AgBPt3 in #44; r2SCAN; resistivity × MFP, worst axis 20.3 ×10⁻¹⁶ Ω m²
Ga2LaPd5Y in #123; r2SCAN; resistivity × MFP, worst axis 19.6 ×10⁻¹⁶ Ω m²
Rh2RuTa in #123; r2SCAN; resistivity × MFP, worst axis 8.11 ×10⁻¹⁶ Ω m²
Al3MnPd2Ti3 in #189; r2SCAN; resistivity × MFP, worst axis 24.3 ×10⁻¹⁶ Ω m²; spin polarisation of the current 11 %
Hf2TiInC in P4/mmm; r2SCAN; resistivity × MFP, worst axis 19.3 ×10⁻¹⁶ Ω m²
Ga2HfSc in #38; r2SCAN; resistivity × MFP, worst axis 30.4 ×10⁻¹⁶ Ω m²
Ca4Ge3Pt4 in #15; r2SCAN; resistivity × MFP, worst axis 67.9 ×10⁻¹⁶ Ω m²
B2BaLaO6 in #15; r2SCAN; resistivity × MFP, worst axis 176 ×10⁻¹⁶ Ω m²; spin polarisation of the current -100 %
SrSc2S3 in P-3m1; r2SCAN; resistivity × MFP, worst axis 100 ×10⁻¹⁶ Ω m²
CFe2LaSi in #63; r2SCAN; resistivity × MFP, worst axis 42.6 ×10⁻¹⁶ Ω m²
Cu2Ni5Rh2 in #12; r2SCAN; resistivity × MFP, worst axis 11.7 ×10⁻¹⁶ Ω m²; spin polarisation of the current 58 %
Ga2Hf2Ru3 in #12; r2SCAN; resistivity × MFP, worst axis 21.9 ×10⁻¹⁶ Ω m²
Ag5LaSc4 in #123; r2SCAN; resistivity × MFP, worst axis 26.6 ×10⁻¹⁶ Ω m²
CaLaPd10 in #47; r2SCAN; resistivity × MFP, worst axis 16.8 ×10⁻¹⁶ Ω m²
Ge3Mo12Pt in #47; r2SCAN; resistivity × MFP, worst axis 26.0 ×10⁻¹⁶ Ω m²
Ni3Yb in #166; r2SCAN; resistivity × MFP, worst axis 17.3 ×10⁻¹⁶ Ω m²; spin polarisation of the current 44 %
BMn11Zr in #1; r2SCAN; resistivity × MFP, worst axis 141 ×10⁻¹⁶ Ω m²
NiPt2Sc in #139; r2SCAN; resistivity × MFP, worst axis 14.8 ×10⁻¹⁶ Ω m²; spin polarisation of the current 23 %
AlAu6Mn in #139; r2SCAN; resistivity × MFP, worst axis 13.4 ×10⁻¹⁶ Ω m²; spin polarisation of the current 26 %
NiTaV in #38; r2SCAN; resistivity × MFP, worst axis 26.9 ×10⁻¹⁶ Ω m²
NiSiTa in #62; r2SCAN; resistivity × MFP, worst axis 27.3 ×10⁻¹⁶ Ω m²
Zr2Fe3Co in P63/mmc; r2SCAN; resistivity × MFP, worst axis 18.7 ×10⁻¹⁶ Ω m²; spin polarisation of the current 28 %
SiZr2 in #140; r2SCAN; resistivity × MFP, worst axis 28.7 ×10⁻¹⁶ Ω m²
PdSe4V in #12; r²SCAN+rVV10; resistivity × MFP, worst axis 78.6 ×10⁻¹⁶ Ω m²